Simulation summary

r2SCAN+rVV10 gives a single Pt adatom on Si(100)-(2×1):Cl (1 Cl per Si dimer atom) a shortest interatomic distance to Si at the top of the lowest hopping barrier of 2.25 Å, a hTS of the easiest hop (zero at the clean surface's outermost atom) of -1.49 Å and an abs(μ_spin) on the adatom (Hirshfeld, easiest-hop saddle) of 0.00 μ_B.